When the H_i-Mg_Hf associate in o-hafnium dioxide (space group Pca21, No. 29) (charge 0, spin 1/2, about C1 symmetry, nucleus: Hf with 7 O at 2.02 to 2.24 Å, 2.24 Å from the atom with the most spin) is calculated with r2SCAN on HSE06 geometries (remark: this charge is never the stable one; the electron may be partly the host's own; the isotropic part lacks core polarization), the A_iso(¹⁷⁷Hf) is -15.5 MHz and the ¹⁷⁷Hf dipolar HFC A_dip (A∥ = A_iso + 2A_dip) is 0.27 MHz.
We ran r2SCAN meta-GGA on Cl transport along the (10-12)/[1-210] symmetric tilt grain boundary in hexagonal close-packed Ru (remark: this method missed its lab check) and found that its activation energy for diffusion along [1-210] (including any defect formation energy) is 2.03 eV, its activation energy for diffusion along [10-1-1] (including any defect formation energy) is 3.43 eV, its change in diffusion activation energy from bulk to boundary (direction of lowest activation energy) is -1.98 eV and its difference between grain-boundary and bulk activation energies plus segregation energy (lowest-barrier direction) is -3.01 eV.
We ran r2SCAN on r2SCAN+rVV10 geometries on a surface Si atom (bonded to 3 Si, and to F of the adsorbate; 2.9 Å below the adsorbate-free surface's top heavy atom) beside reacted SF4 (split into F2S (with no bond to the surface) and 2 × F (on Si)) on (OH + H)/Si(100)-(2×1) (one pair per dimer, all OH on one side of the row) (coverage 0.85 × 10¹⁴ cm⁻²) (remark: the surface is metastable, as it has a lower form; other products may be lower) and found that its net Bader charge of the silicon atom in the ground state is 0.60 e and its final-state Bader charge of Si, including the core-hole charge is -0.39 e.
When the band of the O-H stretch of weakly hydrogen-bonded OH bonded to Si (the lower in wavenumber of 2 such; 2 modes per cell) at the reacting site before the step O-H* + SiMe3(NEt2) → O-SiMe2(NEt2)* + CH4 on α-cristobalite SiO2(101) with 4.9 single silanols per nm² (1.6 nm² cell) is calculated with GGA-PBEsol (remark: not checked against measurements), the infrared intensity per cell for polarization perpendicular to the surface is 28 km/mol.
We ran LAK on r2SCAN geometries on an In atom (bonded to 5 O at 2.09 to 2.23 Å) (the higher in coupling of 2 such) in amorphous form of In2O3 (non-defective cell, melt-quench realization 7) (remark: such values missed their lab check, which had only other elements; a learned potential made the glass) and found that its ¹¹⁵In quadrupolar coupling constant C_Q is 250 MHz.
We ran r2SCAN-D4//ωB97X-D3(BJ) on the reactant-side complex (gas-phase protolysis, Al(CH3)2Cl + CH3CH2OH → Al(CH3CH2O)(CH3)2 + HCl) (singlet state) (remark: not checked against measurements) and found that its relative enthalpy ΔH at 298 K (isolated reactants taken as zero) is -100.8 kJ mol⁻¹.
We ran PBEsol on HSE06 geometries on Ta on Zr's site next to interstitial H in monoclinic ZrO2 (space group P21/c) (charge -1, spin 1/2, about C1 symmetry, nucleus: Zr with 7 O at 2.07 to 2.26 Å, 3.53 Å from the atom with the most spin) (remark: not checked against measurements) and found that its quadrupolar coupling constant of ⁹¹Zr is -19.8 MHz.
We ran GGA-PBEsol on the band of the Si-N stretch of NH2 bonded to Si (mixed with the motion of the slab's own bonds; 5 modes per cell) at the reacting site before the step Ru(dmbd)(CO)3 → Ru(dmbd)(CO)2* + CO (dmbd = 2,3-dimethylbutadiene) on β-Si3N4(0001) with 6.0 NH2 and 6.0 NH per nm² (1.5 nm² cell) and found that its mean bond distance of the stretching bonds is 1.732 Å.
We ran r2SCAN meta-GGA on a germanium vacancy (V_Ge) in the vicinity of the Ge(001)-Al2O3 interface (Al2O3/Ge(001) interface 1 at the upper face of the Ge, 7.6 Å deep in Ge, site with Ge coordination number 4) (remark: one site in one model; not converged with the cell's size; the same calculation in HSE06 missed its lab check) and found that its U_eff (q = 0) is 0.37 eV and its U_eff (q = -1) is 0.14 eV.
We ran harmonic transition-state theory on RPBE//rev-vdW-DF2 on dissociation of adsorbed cyclo[C(CH3)(SiH)CHCHCHCH] into adsorbed cyclo[C(CH3)(Si)CHCHCHCH] and adsorbed H on the Si-terminated ZrSi2(021) slab (axis convention c < a < b) and found that its log10 of the forward rate constant in s⁻¹ at 200 °C is 13.0, its log10 of the forward rate constant in s⁻¹ at 300 °C is 13.1, its log10 of the forward rate constant in s⁻¹ at 400 °C is 13.1 and its log10 of the reverse rate coefficient in s⁻¹ per surface site at 300 °C, for unit coverages of the reacting species is 3.5.
We ran harmonic transition-state theory on r2SCAN+rVV10//rev-vdW-DF2 on hydrogen transfer to the surface (SiH2I2* → SiHI2* + H*) on Si-terminated Mo3Si(110) with an initial Si adatom density of 8.9 nm⁻² (surface cell area 1.35 nm²) (remark: the same calculation in rev-vdW-DF2 missed its lab check on clean surfaces' barriers; DFT didn't follow the whole path) and found that its log10 of the forward rate constant in s⁻¹ at 200 °C is 10.1, its log10 of the forward rate constant in s⁻¹ at 300 °C is 10.4, its log10 of the forward rate constant in s⁻¹ at 400 °C is 10.6 and its log10 γ at 300 °C, γ = reaction probability per gas-surface collision is -1.1.
We ran DD-r2SCAN on the Mg_Al-C_O associate in alpha-aluminium oxide (space group R-3c, No. 167) (most stable geometry for each charge state) (remark: the supercell may bias an open shell's anisotropy; not checked against measurements) and found that its strain derivative of the formation energy in charge state 0 under tensile biaxial strain in the (001) plane is -307 meV/%, its strain derivative of the defect formation energy for uniaxial stress along [100] (tensile strain positive), charge state 0, minimum over defect orientations is -159 meV/% and its strain derivative of the defect formation energy for uniaxial stress along [100] (tensile strain positive), charge state 0, maximum over defect orientations is -78 meV/%.
We ran harmonic transition-state theory on optB88-vdW//rev-vdW-DF2 on the reaction Ni(Cp)* + H* → Ni* + CpH* on Ni/Si-terminated NiSi(010) (axes b < a < c) (remark: the same calculation in rev-vdW-DF2 missed its lab check on barriers; the surface itself rearranges; the saddle is only one stage's, and another may be higher; DFT didn't follow the whole path) and found that its lg(kf/s⁻¹) at 200 °C, site-normalised, unit coverages is 3.0, its lg(kf/s⁻¹) at 300 °C, site-normalised, unit coverages is 4.7, its lg(kf/s⁻¹) at 400 °C, site-normalised, unit coverages is 5.8 and its log10 of the reverse rate coefficient in s⁻¹ per surface site at 300 °C, for unit coverages of the reacting species is 3.5.
When Fe_i in vanadium mononitride (space group P-6m2, No. 187) is calculated with optB86b-vdW on r2SCAN geometries (remark: not checked against measurements), the solution energy of Fe relative to bulk Fe is 7.36 eV.
When (CH3)3CN-precovered Mo(110) (2.9 (CH3)3CN per nm²) with adsorbed CH3CH2OH (surface cell area 1.75 nm²) is calculated with RPBE//rev-vdW-DF2 (remark: the same calculation in rev-vdW-DF2 missed its lab check on clean surfaces; the clean surface's cell may differ in width), the ΔΔE_ads vs. clean surface (positive = weaker binding) is 0.70 eV.
When an O atom (bonded to 4 In; 3.83 Å from the defect) at interstitial H (charge -1; as a hydroxyl; nearest metals Zn at 2.6 Å, Ga at 2.7 Å, In at 2.7 Å, In at 2.7 Å and Zn at 3.1 Å) in a-InGaZnO (In:Ga:Zn = 2:1:1) is calculated with r2SCAN meta-GGA (remark: such values missed their lab check; a learned potential made the glass; it may ionize in a larger cell; metals trap two of the electrons, and in HSE06 such forms are almost never as stable as charge +1), the ¹⁷O QCC (C_Q) is -2.23 MHz and the EFG asymmetry parameter η is 0.77.